Formula	Space group	System	Method	Remark	Surface energy per unit area [J/m²]
hexagonal KLi₂P	P6/mmm	(101̄3) face	DFT-r2SCAN	perhaps lowered by a distortion	0.33